Calculated properties

Formula, Symmetry, Case, Theory, Remark, Result
O3-type NaCoO2, -, under an applied pressure of 5 GPa, revPBE, -, average volume per atom 9.6 Å3/atom
scandium indium aluminum oxide Sc2InAlO6, "R3, #146", "+2% (0001) biaxial strain, out-of-plane dimension fixed", DFT (PBEsol), doubtful: two programs disagree under PBEsol, E(ε) − E(0) 12.54 meV atom⁻¹